DFT results

When GeSi7 (R-3m) (under +0.8% of biaxial strain in the (0001) plane ({111} on the underlying cubic axes)) is calculated with hybrid DFT (HSE06), the density of states within about 0.4 eV of the Fermi energy is 0.391 states/eV per atom.
We ran r2SCAN+D3(BJ) on the neutral titanium vacancy (site 2 of 2) in Zr2Ti4MoN7 (P-1, No. 2) (calculated in a cell of 42 atoms) and found that its density of states within about 0.4 eV of the Fermi energy is 0.382 states/eV per atom.
We ran r2SCAN+D3(BJ)-ATM on a neutral Rh-on-Ge antisite (9-fold site) in BaRh6Ge4 (P-6m2) (33-atom cell) and found that its density of states within about 0.4 eV of the Fermi energy is 0.608 states/eV per atom.
When a neutral tellurium-on-platinum antisite (next to 3 S and 3 Se) in Pt3S2Se2Te2 (P3m1, No. 156) (calculated in a cell of 36 atoms) is calculated with rVV10, the density of states within about 0.4 eV of the Fermi energy is 0.341 states/eV per atom.
When a neutral ruthenium-on-silicon antisite in RuCo3Si8 (Fmmm, No. 69) (calculated in a cell of 24 atoms) is calculated with DFT (PBEsol), the density of states within about 0.4 eV of the Fermi energy is 0.429 states/eV per atom.
When TiNiGe (P31m, No. 157) is calculated with MS2, the density of states within about 0.4 eV of the Fermi energy is 0.638 states/eV per atom.
We ran vdW-DF-C09 on Ta2MoWS3Se5 (Cm, No. 8) and found that its density of states within about 0.4 eV of the Fermi energy is 0.352 states/eV per atom.
We ran BLYP on a neutral H interstitial in Ca2Ir3Si (R-3m) (24-atom cell) and found that its density of states within about 0.4 eV of the Fermi energy is 0.565 states/eV per atom.
We ran optB88-vdW on a neutral In-on-Ag antisite in Au2AgIn2Sn (P-4m2) (24-atom cell) (remark: doubtful) and found that its density of states within about 0.4 eV of the Fermi energy is 0.332 states/eV per atom.
We ran DFT-LDA on Heusler Co2MnGa (Fm-3m) and found that its density of states within about 0.4 eV of the Fermi energy is 0.789 states/eV per atom, its spin polarization around the Fermi energy is 58.65 % and its highest spin magnetic moment among all atomic sites is 2.593 μ_B. As measured, it has an ordered moment of 3 μB (L21, for Mn).
When Si4C (C2/m) is calculated with SCAN+rVV10, the density of states within about 0.4 eV of the Fermi energy is 0.115 states/eV per atom.
We ran r2SCAN+D3(BJ)-ATM on an indium substitutional on gold in CaAuZn3 (C2/c, No. 15) (sublattice concentration 1/6) and found that its density of states within about 0.4 eV of the Fermi energy is 0.424 states/eV per atom.
When a neutral Ir vacancy in IrPt3Ge4 (Pm) (32-atom cell) is calculated with r2SCAN+D3(BJ)-ATM+SOC, the density of states within about 0.4 eV of the Fermi energy is 0.254 states/eV per atom.
When a neutral hydrogen interstitial defect in Pt3Cu2Al3 (P4mm, No. 99) (calculated in a cell of 32 atoms) is calculated with DFT (r2SCAN), the density of states within about 0.4 eV of the Fermi energy is 0.333 states/eV per atom.
When a titanium substitutional on yttrium in tetragonal yttrium disilicide (sublattice concentration 1/10) is calculated with optB88-vdW, the density of states within about 0.4 eV of the Fermi energy is 0.432 states/eV per atom.
When a zirconium substitutional on scandium in Sc2IrCu (Fm-3m, No. 225) (sublattice concentration 1/16) is calculated with r2SCAN+SOC, the density of states within about 0.4 eV of the Fermi energy is 0.547 states/eV per atom.
When a strontium substitutional on ytterbium in hexagonal Laves phase YbOs2 (sublattice concentration 1/12) is calculated with hybrid DFT (HSE06) (remark: doubtful: the cell isn't fully relaxed), the density of states within about 0.4 eV of the Fermi energy is 0.885 states/eV per atom.
When a hydrogen substitutional on nitrogen (site 2 of 3) in Nb4VN5 (P-6m2, No. 187) (sublattice concentration 1/20) is calculated with DFT (PBEsol), the density of states within about 0.4 eV of the Fermi energy is 0.290 states/eV per atom.
When La2Ag3InAl4 (P-4m2, No. 115) is calculated with DFT (r2SCAN), the density of states within about 0.4 eV of the Fermi energy is 0.427 states/eV per atom.
When a copper substitutional on palladium in BaPd2Al3 (P6/mmm, No. 191) (sublattice concentration 1/12) is calculated with vdW-DF-C09, the density of states within about 0.4 eV of the Fermi energy is 0.590 states/eV per atom.
We ran rVV10 on Pt4S3Se3Te2 (P1, No. 1) and found that its density of states within about 0.4 eV of the Fermi energy is 0.347 states/eV per atom.
We ran DFT (PBEsol) on a neutral magnesium interstitial in Mg2YSnN (P4/mmm, No. 123) (calculated in a cell of 30 atoms) and found that its density of states within about 0.4 eV of the Fermi energy is 0.234 states/eV per atom.
We ran MS-B86bl on VZn3Ga3 (R-3m, No. 166) and found that its density of states within about 0.4 eV of the Fermi energy is 0.283 states/eV per atom.
We ran DFT-LDA on a neutral aluminum-on-platinum antisite in Ca2PtAl3 (P6_3/mmc, No. 194) (calculated in a cell of 36 atoms) and found that its density of states within about 0.4 eV of the Fermi energy is 0.383 states/eV per atom.